At the r2SCAN+rVV10 level, the reaction Si-H + HCl → Si-Cl + H2 of one molecule with one Si-H bond in hydrogenated amorphous silicon carbide (SiC:H) with 42% H (modelled as Si40C44H60) (at one 1.49 Å bond picked for a low transition state, with the attacked Si bonded to 1 H and 3 C, and the leaving H to 1 Si, with the molecule beside it, before it reacts) (remark: the glass is a bond-switching model) shows an interatomic distance from the attacked Si center to the leaving-group H of 1.49 Å, a Si–Cl distance (attacked atom to the molecule's Cl) of 3.60 Å, a r(Cl_mol···H_transferred) of 1.32 Å and an interatomic distance from the departing H to the transferring H of 3.37 Å.
At the r2SCAN+rVV10 level, the reaction Si-H + HF → Si-F + H2 of one molecule with one Si-H bond in hydrogenated amorphous silicon carbonitride (SiCN:H) with 39% H (modelled as Si36N22C28H54) (at one 1.49 Å bond picked as typical, with the attacked Si bonded to 1 H and 3 C, and the leaving H to 1 Si, with the molecule beside it, before it reacts) (remark: the glass is a bond-switching model) shows an interatomic distance from the attacked Si center to the leaving-group H of 1.49 Å, a Si–F distance (attacked atom to the molecule's F) of 3.73 Å, a r(F_mol···H_transferred) of 0.96 Å and an interatomic distance from the departing H to the transferring H of 3.34 Å.
According to r2SCAN+rVV10, the reaction Si-H + HF → Si-F + H2 of one molecule with one Si-H bond in hydrogenated amorphous silicon, with 10% H (modelled as H12Si108) (at one 1.5 Å bond picked as typical, with the attacked Si bonded to H at 1.50, Si at 2.35, Si at 2.36 and Si at 2.36 Å, and the leaving H to 1 Si, with the molecule beside it, before it reacts) (remark: a learned potential made the glass) has an interatomic distance from the attacked Si center to the leaving-group H of 1.50 Å, a Si–F distance (attacked atom to the molecule's F) of 4.94 Å, a r(F_mol···H_transferred) of 0.96 Å and an interatomic distance from the departing H to the transferring H of 4.84 Å.